Computed values

Calculations on a Bi(Te) center (site 5 of 5) in ordered Sb2S0.5Te2.5 (Pm) (20% Bi) with HSE06+D3(BJ) yield a calculated energy gap between occupied and unoccupied states of 0.000 eV.
With LDA, we obtain for a Vac(Te)^× center in ZnSnSeTe (Cm) (36-atom cell) a calculated energy gap between occupied and unoccupied states of 0.083 eV.
Calculations on Cr substituting for Mg in MgCN2 (R-3m) (1 in 16) with HSE06 yield a calculated energy gap between occupied and unoccupied states of 2.314 eV, a total magnetization of the cell of 4 Bohr magnetons and a largest single-site spin moment (m_max) of 3.624 Bohr magnetons.
With HSE06, we obtain for a Cu(Mo) center in β-MoSi2 (P6_222) (1 in 9) a calculated energy gap between occupied and unoccupied states of 0.000 eV.
With r2SCAN, we obtain for Si substituting for Ga (site 6 of 6) in Ga3PAsSb (Pm) (1 in 12) a calculated energy gap between occupied and unoccupied states of 0.000 eV.
With r2SCAN+D4, we obtain for Be substituting for Si (site 4 of 8) in 24R-SiC (R3m) (3.12% Be) a calculated energy gap between occupied and unoccupied states of 0.000 eV.
Calculations on SnGe11Si2 (Cm) with r2SCAN yield a calculated energy gap between occupied and unoccupied states of 0.034 eV.
Calculations on a Te(As) center in Ga5In2As2Sb5 (Imm2) (1 in 4) with HSE06 yield a calculated energy gap between occupied and unoccupied states of 0.000 eV.
With HSE06, we obtain for a Si(Al) center (site 1 of 2) in NbTaAl2O8 (Cm) (1 in 8) a calculated energy gap between occupied and unoccupied states of 0.000 eV.
Calculations on a Zn(Cu) center in CoCu2GeS4 (I-42m) (1 in 8) with LDA (remark: not the ground state) yield a calculated energy gap between occupied and unoccupied states of 0.000 eV.
Calculations on an As(O) center (site 3 of 4) in Bi2GeO5 (Cm) (1 in 20) with r2SCAN yield a calculated energy gap between occupied and unoccupied states of 0.696 eV.
Calculations on NbTiF6 (Fm-3m) with r2SCAN yield a calculated energy gap between occupied and unoccupied states of 0.000 eV.
Calculations on a Vac(Ge)^× center (site 2 of 2) in ScGeSbTe4 (P1) (28-atom cell) with LDA yield a calculated energy gap between occupied and unoccupied states of 0.000 eV.
With SOGGA11, we obtain for a Vac(Ga)^× center (site 4 of 5) in Ga5In2Sb7 (R3m) (42-atom cell) a calculated energy gap between occupied and unoccupied states of 0.000 eV.
With r2SCAN, we obtain for a Cd(W) center in 2H-WS2 (1 in 8) (remark: doubtful: the moment doesn't fit the electron count, so bands are partly filled on this k-mesh) a calculated energy gap between occupied and unoccupied states of 0.000 eV.
Calculations on a Hg(Ag) center in AgCs4I3 (Cmmm) (1 in 4) with r2SCAN yield a calculated energy gap between occupied and unoccupied states of 0.325 eV.
With DD-PBE0, we obtain for Sn substituting for Te in TeO3 (R-3c) (1 in 8) a calculated energy gap between occupied and unoccupied states of 0.000 eV, a total magnetization of the cell of 2 Bohr magnetons and a largest single-site spin moment (m_max) of 0.204 Bohr magnetons.
Calculations on ordered HgS0.4Te0.6 (F222) with PBEsol yield a calculated energy gap between occupied and unoccupied states of 0.000 eV.
With mBJ, we obtain for Ag6GeSO8 (I4_1/amd) a calculated energy gap between occupied and unoccupied states of 0.693 eV.
Calculations on an As(P)^× center (site 1 of 4) in GaIn5P4As2 (P3m1) (36-atom cell) with PBEsol yield a calculated energy gap between occupied and unoccupied states of 0.111 eV.
With LDA, we obtain for a Bi(Pb) center in Hg3PbTe4 (P-43m) (1 in 4) a calculated energy gap between occupied and unoccupied states of 0.000 eV.
Calculations on an Al(As)^× center (site 1 of 3) in AlIn6P4As3 (Cm) (42-atom cell) with HSE06 (remark: doubtful: the moment doesn't fit the electron count, so bands are partly filled on this k-mesh) yield a calculated energy gap between occupied and unoccupied states of 0.000 eV, a total magnetization of the cell of 0.500 Bohr magnetons and a largest single-site spin moment (m_max) of 0.056 Bohr magnetons.
With CAM-B3LYP, we obtain for a Sb(Zn) center (next to 4 S) in Zn3S2Se (P31m) (16.7% Sb) a calculated energy gap between occupied and unoccupied states of 0.000 eV.
Calculations on a Mg(i)^× center in MgRbH2F (P4/mmm) (40-atom cell) with DD-r2SCANH yield a calculated energy gap between occupied and unoccupied states of 2.970 eV.
Calculations on ordered Hg0.75Zn0.25S (P-43m) with PBEsol yield a calculated energy gap between occupied and unoccupied states of 0.020 eV.
With HSE06, we obtain for a neutral In-on-P antisite (site 4 of 6) in In7GaP6As2 (Pm) (32-atom cell) a calculated energy gap between occupied and unoccupied states of 0.000 eV.
Calculations on a Vac(Ga)^× center (site 2 of 3) in ordered In0.25Ga0.75As (P3m1) (32-atom cell) with PBEsol+D3 yield a calculated energy gap between occupied and unoccupied states of 0.000 eV.
With DD-r2SCANH, we obtain for an In(Zn) center in ZnN6 (P1) (1 in 4) a calculated energy gap between occupied and unoccupied states of 3.011 eV, a total magnetization of the cell of 1 Bohr magnetons and a largest single-site spin moment (m_max) of 0.221 Bohr magnetons.
Calculations on Mn substituting for Ta in Ba4Ta2O9 (P63/m) (1 in 4) with GW (G₀W₀@r2SCAN) yield a calculated energy gap between occupied and unoccupied states of 1.753 eV.
Calculations on a Vac(Se)^× center in ordered PbS0.75Se0.25 (P2/m) (32-atom cell) with HSE06 yield a calculated energy gap between occupied and unoccupied states of 0.104 eV.
With HSE06, we obtain for a Vac(Cd)^× center in ZnHgCd2Se4 (Amm2) (32-atom cell) a calculated energy gap between occupied and unoccupied states of 0.000 eV.
With PBEsol, we obtain for a Bi(Sn) center (site 1 of 4) in ordered Si0.5Sn0.5 (P3m1) (1 in 16) a calculated energy gap between occupied and unoccupied states of 0.000 eV.